Simulation summary

Zn(C2H5)F(ads) → Zn(C2H5)(ads) + F(ads) on the Rh(111) surface / rev-vdW-DF2 / Zn-F distance in the transition state (breaking bond): 2.39 Å / magnitude of the transition state's imaginary frequency (rigid slab): 25 cm-1 / net Bader charge on the adsorbate in the transition state: -0.23 e / zero-point correction to the forward barrier: 0.00 eV